First-principles data

Calculations on a C atom (bonded to 2 H and 2 C; one of 2 alike) of intact adsorbed BuSH on clean RuAl(110) (areal coverage of 1.00 per square nanometer) with r2SCAN ΔSCF on r2SCAN+rVV10 geometries (remark: not checked against measurements; at best metastable, as a reacted form is lower; the hole is probably overscreened in this small cell; a charge-transfer final state, so the main line may lie higher) yield a core-level C 1s binding-energy shift (relative to C bonded to 2 H and 2 C in gaseous BuSH, the higher in binding energy of 2 such, after adding the adsorbate-free surface's work function) of -0.49 eV, an initial-state part of the C 1s shift (relative to C bonded to 2 H and 2 C in gaseous BuSH, the higher in binding energy of 2 such, after adding the adsorbate-free surface's work function) of 1.12 eV and a final-state (screening) part of the C 1s shift (relative to C bonded to 2 H and 2 C in gaseous BuSH, the higher in binding energy of 2 such, after adding the adsorbate-free surface's work function) of -1.61 eV.
Calculations on the Ga–Ga complex (Ga(Mg)–Ga(Mg)) in MgO (Fm-3m) (charge -1, spin 1/2, about C2h symmetry, nucleus: O with 5 Mg at 2.01 to 2.15 Å and 1 Ga at 2.23 Å, 2.23 Å from the atom with the most spin, mean of 4 alike) with PBEsol on HSE06 geometries (remark: this charge is never the stable one) yield an isotropic ¹⁷O hyperfine constant A_iso of -47.8 MHz, an anisotropic ¹⁷O hyperfine coupling constant b (A∥ = a + 2b) of -7.25 MHz, a quadrupolar coupling constant χ of oxygen-17 of -0.52 MHz and a spin density integrated over the atom's Voronoi cell of 0.048 electrons.
With r²SCAN, we obtain for an O atom (bonded to 3 Ga; 3.80 Å from the defect) at an O vacancy holding one H (charge -1; as H on metal; the missing O was bonded to 3 Ga; nearest metals Ga at 1.5 Å, Ga at 1.7 Å, Ga at 2.0 Å, Ga at 3.1 Å and Ga at 3.3 Å) in glassy Ga2O3 (remark: not checked against measurements; a learned potential made the glass; metals trap two of the electrons; without the cell's charged background, about 0.2 eV higher per unit of positive charge; with the core hole its sign may differ) an initial-state O 1s core-level binding energy shift relative to the O average in the defect-free film of -0.43 eV and an O 1s binding energy shift in the initial-state approximation, relative to the same atom without the defect of -0.08 eV.
With r²SCAN, we obtain for the H–Si complex (H(i)–Si(Y)) in C-type Y2O3 (charge +2, C1 symmetry, atom: the defect's Si, with 4 O as neighbours) an Einstein wavenumber ν̃_E in the stiffest direction with the remaining atoms held fixed of 602 cm⁻¹, a middle principal Einstein frequency of the atom with the rest of the lattice held fixed of 589 cm⁻¹ and a lowest principal Einstein frequency of the atom with the rest of the lattice held fixed of 558 cm⁻¹.
With r2SCAN with half a core hole, we obtain for an O atom (neighbours Ga at 1.88 Å (which has 5 O), Ga at 1.88 Å (5 O), Ga at 1.97 Å (5 O)) in amorphous In-Ga oxide (In:Ga = 1:5) (defect-free, quenched sample 4, 1 eV broadening, energy scale calibrated to ZnO's measured peak) (remark: such values missed their lab check; a learned potential made the glass) an O K-edge absorption threshold (taken at a cross-section of 0.25 Mb) of 532.73 eV, an O K-edge XAS centroid (528–548 eV) of 539.44 eV, an O K-edge XAS peak position (1st of 3 peaks) of 535.5 eV, an O K-edge absorption peak energy (2nd of 3 peaks) of 539.8 eV and an O K-edge absorption peak energy (3rd of 3 peaks) of 543.7 eV.
Calculations on polar o-HfO2 with 12.5% of the cations replaced by Sc and 3.12% of the O sites left vacant as compensation ((111) film, 0% biaxial strain, Hf28Sc4O62 SQS cell, homogeneous polarization switching with polar and spacer layers interchanged) with r2SCAN+rVV10 (remark: not checked against measurements; the band's highest image may be no saddle) yield an energy barrier for polarization reversal of 63.8 meV per formula unit.
Calculations on the reaction AlI2* + F* + SiI4(g) → AlI3* + SiFI3(g) at a top Al atom (originally bonded to 5 F) on α-AlF3(11-20) (in-plane supercell area: 1.39 nm2) with RPBE//r2SCAN+rVV10 (remark: not checked against measurements; a state may be metastable) yield a ΔE of ligand uptake of 0.91 eV.
Calculations on Mn on Ga's site next to a vacancy of N in wurtzite GaN (P63mc) (in its lowest form at each charge) with HSE06 (remark: not checked against measurements) yield a P_min (q = -1, EF at VBM), lowest principal value of the elastic dipole tensor Pij (P > 0 for expansion) of -7.2 eV, a middle eigenvalue of the elastic dipole tensor, charge state -1, EF at the valence band maximum (positive for lattice expansion) of -2.5 eV and an elastic dipole tensor, max. principal value (q = -1, EF at VBM, > 0 for expansion) of 4.4 eV.
With r2SCAN+rVV10, we obtain for monolayer MoTe2 with an adsorbed Mg_6 cluster (putative global minimum, unreacted with the surface) (remark: this method missed its lab check) a cluster binding energy per atom vs. separated adatoms on the surface (positive = bound) of 0.49 eV, an energy required to detach a single atom from the cluster onto the bare surface as an isolated adatom of 0.61 eV, a formation energy per atom with respect to bulk metal of 0.98 eV, an Eb = (E_slab + n E_atom − E_cluster/slab)/n of 0.84 eV, a splitting energy into 4-atom + 2-atom adsorbed clusters of 0.97 eV and a splitting energy into 3-atom + 3-atom adsorbed clusters of 0.73 eV.
With HSE06 ΔSCF on r2SCAN+rVV10 geometries, we obtain for a C atom (bonded to 2 C and N) of intact adsorbed aniline on bare (101) surface of anatase TiO2 (areal coverage of 0.86 per square nanometer) a C 1s BE (vs. E_vac of the adsorbate-free surface, one-point calibration to experiment) of 291.39 eV.
With ωB97X-D3(BJ), we obtain for gaseous BH(tBu)2⁻ (doublet, anion of: bis(tert-butyl)borane) (remark: more diffuse functions might bind the anion more; the ion is at best metastable) a B–H interatomic distance (central atom to ligand) of 1.228 Å, a B–C interatomic distance (central atom to ligand) of 1.636 Å, an angle between two B–C bonds of 125 °, a smallest C–B–H bond angle of 112 ° and a widest C–B–H angle of 114 °.
With ωB97M-V/C-PCM//B3LYP-D4 with no outer waters and a literature proton hydration energy, we obtain for aqueous [WOF(OH)2(H2O)2] + e⁻ = [WF(OH)4(H2O)]⁻ (remark: the same calculation in ωB97M-V/SMD missed its lab check) a standard reduction potential vs. SHE of -1.10 V.